Relaxed structures from a DFT study of these cases:
- the etch step (*Si)2SiCl2 + H(g) → (*Si)SiHCl2 + *Si• (H• breaking the Si-Si back bond; once the site has reacted with 1 Cl2) on Si(111), with one Cl on each top Si atom
- the etch step H(g) → H (on the site's own Si), with the surface's Si-Si (the named bond) parted (the first reaction of H• near the Si-Si back bond of (*Si)2SiCl2; once the site has reacted with 1 Cl2) on Si(111), with one Cl on each top Si atom

They can include metastable forms and reference structures, such as a clean host or a free molecule. Learned potentials proposed many of the starting structures, and made any amorphous part.

A slab (Cl11H10Si54, net moment 1 μB), relaxed in r2SCAN+rVV10 with the first 27 atoms held:
75
Lattice="11.531 0 0 -5.7655 9.9861 0 0 0 25" pbc="T T F"
H 1.921 1.11 6
H 5.765 1.11 6
H 9.609 1.11 6
H 0 4.439 6
H 3.843 4.439 6
H 7.687 4.439 6
H -1.922 7.767 6
H 1.921 7.767 6
H 5.765 7.767 6
Si 1.922 1.11 7.495
Si 5.765 1.11 7.495
Si 9.609 1.11 7.495
Si 0 4.438 7.495
Si 3.844 4.438 7.495
Si 7.687 4.438 7.495
Si -1.922 7.767 7.495
Si 1.922 7.767 7.495
Si 5.766 7.767 7.495
Si 0 0 8.28
Si 3.844 0 8.28
Si 7.687 0 8.28
Si -1.922 3.329 8.28
Si 1.922 3.329 8.28
Si 5.766 3.329 8.28
Si -3.844 6.657 8.28
Si 0 6.657 8.28
Si 3.844 6.657 8.28
Si -3.725 6.726 10.53
Si 3.843 0.039 10.648
Si 5.74 3.342 10.646
Si 9.588 3.301 10.632
Si 0.039 6.636 10.649
Si 3.844 6.63 10.647
Si 1.895 9.972 10.632
Si 5.729 9.983 10.632
Si 1.904 3.318 10.665
Si 5.929 5.642 11.231
Si 7.648 2.206 11.415
Si -1.907 5.533 11.356
Si -3.851 8.895 11.357
Si -0.024 8.861 11.429
Si 3.811 8.85 11.414
Si -0.025 2.205 11.457
Si 3.803 2.225 11.556
Si 1.914 5.507 11.559
Cl 4.336 4.695 13.259
Si 6.11 5.746 13.562
Si -2.036 5.53 13.68
Si -3.925 8.776 13.682
Si -0.135 2.142 13.829
Si 7.55 2.165 13.772
Si -0.064 8.842 13.79
Si 3.722 8.79 13.771
Si 3.613 2.088 14.013
Si 1.709 5.415 14.013
Si 7.677 4.372 14.543
Si -1.998 7.723 14.513
Si 5.689 7.784 14.548
Si 1.727 0.891 14.578
Si 9.46 1.026 14.552
Si 5.636 1.066 14.627
Si -0.272 4.382 14.575
Si 1.817 7.678 14.625
Si 3.056 3.975 15.411
Cl 4.685 4.884 16.281
Cl 1.711 0.483 16.592
Cl 9.503 1.055 16.614
Cl 7.717 4.394 16.594
Cl -0.623 4.592 16.591
Cl -1.983 7.737 16.569
Cl 5.712 7.792 16.599
Cl 5.751 1.061 16.685
Cl 1.873 7.779 16.684
Cl 2.166 3.461 17.191
H 3.333 6.061 18.787

A slab (Cl11H10Si54, net moment 1 μB), relaxed in r2SCAN+rVV10 with the first 27 atoms held:
75
Lattice="11.531 0 0 -5.7655 9.9861 0 0 0 27.5" pbc="T T F"
H 1.921 1.11 6
H 5.765 1.11 6
H 9.609 1.11 6
H 0 4.439 6
H 3.843 4.439 6
H 7.687 4.439 6
H -1.922 7.767 6
H 1.921 7.767 6
H 5.765 7.767 6
Si 1.922 1.11 7.495
Si 5.765 1.11 7.495
Si 9.609 1.11 7.495
Si 0 4.438 7.495
Si 3.844 4.438 7.495
Si 7.687 4.438 7.495
Si -1.922 7.767 7.495
Si 1.922 7.767 7.495
Si 5.766 7.767 7.495
Si 0 0 8.28
Si 3.844 0 8.28
Si 7.687 0 8.28
Si -1.922 3.329 8.28
Si 1.922 3.329 8.28
Si 5.766 3.329 8.28
Si -3.844 6.657 8.28
Si 0 6.657 8.28
Si 3.844 6.657 8.28
Si 9.611 3.315 10.618
Si 3.842 6.639 10.638
Si -3.839 6.66 10.595
Si -0.062 6.682 10.578
Si 1.929 9.974 10.624
Si 5.766 9.978 10.625
Si 3.846 0.075 10.673
Si 1.956 3.309 10.664
Si 5.741 3.311 10.669
Si 1.836 5.571 11.294
Si 0.007 2.216 11.396
Si 7.69 2.207 11.397
Si -1.938 5.534 11.381
Si 5.809 5.547 11.396
Si -3.828 8.871 11.371
Si -0.01 8.881 11.384
Si 3.848 8.858 11.41
Si 3.857 2.257 11.69
Si 1.65 5.654 13.597
Si 7.731 2.136 13.739
Si 0.041 2.156 13.741
Si -1.898 5.495 13.721
Si 6.082 5.604 13.705
Si -3.838 8.788 13.702
Si -0.005 8.804 13.723
Si 3.859 8.804 13.764
Cl 3.624 4.895 13.911
Si 3.91 2.078 14.272
Si 9.654 1.04 14.528
Si 7.797 4.328 14.549
Si -0.028 4.364 14.525
Si -1.92 7.706 14.514
Si 1.903 7.747 14.525
Si 5.896 0.95 14.592
Si 1.888 0.956 14.55
Si 5.799 7.729 14.55
Si 3.628 3.245 16.449
H 2.246 3.742 16.368
Cl 6.258 0.734 16.607
Cl 1.475 0.787 16.562
Cl 9.637 1.073 16.586
Cl 7.959 4.33 16.594
Cl -0.143 4.5 16.577
Cl 1.997 7.523 16.568
Cl -1.917 7.792 16.573
Cl 5.841 7.811 16.603
Cl 4.781 4.88 16.878
Cl 3.8 2.172 18.193

A slab (Cl11H10Si54), relaxed in r2SCAN+rVV10 with the first 27 atoms held:
75
Lattice="11.531 0 0 -5.7655 9.9861 0 0 0 27.5" pbc="T T F"
H 1.921 1.11 6
H 5.765 1.11 6
H 9.609 1.11 6
H 0 4.439 6
H 3.843 4.439 6
H 7.687 4.439 6
H -1.922 7.767 6
H 1.921 7.767 6
H 5.765 7.767 6
Si 1.922 1.11 7.495
Si 5.765 1.11 7.495
Si 9.609 1.11 7.495
Si 0 4.438 7.495
Si 3.844 4.438 7.495
Si 7.687 4.438 7.495
Si -1.922 7.767 7.495
Si 1.922 7.767 7.495
Si 5.766 7.767 7.495
Si 0 0 8.28
Si 3.844 0 8.28
Si 7.687 0 8.28
Si -1.922 3.329 8.28
Si 1.922 3.329 8.28
Si 5.766 3.329 8.28
Si -3.844 6.657 8.28
Si 0 6.657 8.28
Si 3.844 6.657 8.28
Si 7.681 0.011 10.623
Si 11.521 0.003 10.617
Si 5.753 3.34 10.637
Si 9.605 3.33 10.624
Si -3.821 6.667 10.591
Si -1.925 9.94 10.583
Si 1.919 3.369 10.665
Si 0.072 6.625 10.674
Si 3.819 6.642 10.669
Si 3.822 2.151 11.312
Si 0.001 2.219 11.392
Si 7.676 2.23 11.408
Si -1.908 5.56 11.366
Si 5.807 5.591 11.374
Si -3.853 8.873 11.374
Si -0.001 8.87 11.385
Si 3.835 8.88 11.393
Si 1.964 5.535 11.692
Si 3.772 1.933 13.613
Si -0.053 2.264 13.734
Si -1.989 5.594 13.694
Si 5.93 5.736 13.7
Si -3.888 8.892 13.712
Si -0.074 8.919 13.724
Si 3.774 8.935 13.734
Si 7.626 2.26 13.762
Cl 4.239 4.128 13.902
Si 1.818 5.658 14.269
Si 1.823 1.104 14.526
Si 5.722 1.113 14.527
Si 9.558 1.16 14.526
Si -0.16 4.46 14.545
Si 7.685 4.478 14.538
Si -1.973 7.792 14.511
Si 5.694 7.874 14.541
Si 1.829 7.943 14.591
H 2.469 3.376 16.346
Si 2.699 4.826 16.444
Cl 1.884 0.935 16.575
Cl 9.583 1.126 16.584
Cl 5.596 1.288 16.574
Cl -0.518 4.177 16.554
Cl 7.755 4.484 16.591
Cl -1.901 7.747 16.57
Cl 5.806 8.034 16.581
Cl 1.843 8.353 16.608
Cl 4.683 5.036 16.906
Cl 1.83 5.492 18.182
